a-InGaZnO4, reaction Zn-O + NH3 → Zn-NH2 + H-O of one molecule with one Zn-O bond, at one 1.95 Å bond picked for a low transition state and for a low product, with the attacked Zn bonded to 4 O, and the leaving O to 2 Zn, 1 Ga and 1 In at angles of 90°, 104° and 157° to the bond by r2SCAN+rVV10 (remark: this method missed its lab check on reaction energies; a learned potential made the glass; other bonds change too; the search is unsure in glasses with a metal; the attacked bond doesn't fully break) => reaction free energy (25 °C, 1 bar of each gas) 0.13 eV, reaction free energy (400 °C, 1 bar of each gas) 0.78 eV, reaction free energy (900 °C, 1 bar of each gas) 1.60 eV
monoclinic ZrO2 (P21/c), N on O's site next to interstitial F, charge -1, spin 1/2, on the O site with 3 Zr at a mean 2.09 Å, about C1 symmetry, nucleus: Zr with 6 O at 2.08 to 2.32 Å, 1 N at 2.12 Å and 1 F at 2.28 Å, 2.12 Å from the atom with the most spin by PBEsol on HSE06 geometries (remark: this charge is never the stable one; the sign means little, as η is near 1) => ⁹¹Zr quadrupole coupling constant CQ 17.9 MHz
F-43m InAs containing 5.6×10²⁰ cm⁻³ of Mn_In defects (3.12% of In sites), periodic array of neutral dopants, at the undoped r2SCAN+rVV10 lattice, no spin-orbit coupling by DFT-r2SCAN (remark: not checked against measurements; one dopant per cell can't show mixed charge states) => number of free holes contributed by each dopant atom 1
α-cristobalite SiO2 (101) with silanol number αOH = 4.9 nm⁻² (single silanols), C atom (in C6H18MoN3; bonded to 3 H and N; one of 6 alike) of the adsorbed product of the step O-H* + Mo(NMe2)4 → O-Mo(NMe2)3* + HNMe2, coverage 0.61 per nm² by HSE06 ΔSCF on r2SCAN+rVV10 geometries (remark: its lab check passed, but had no case like this; the product may have lower forms) => C 1s core-level binding energy (CLBE, from the surface's pre-adsorption vacuum level, aligned to one measured peak) 291.01 eV